Calculated properties

When a β-gallium sesquiselenide(010) slab (Cc) (slab thickness = 17.5 Å) is calculated with PBE, the electron affinity χ is 4.03 eV.
We ran RPBE+D3 on a 2D form of Sb2Se3 (diantimony triselenide) (Pnma) (1 layer thick) and found that its electron affinity χ is 3.96 eV. Experiment gives Sb2Se3 (Pnma) an electron affinity of 4.15 eV.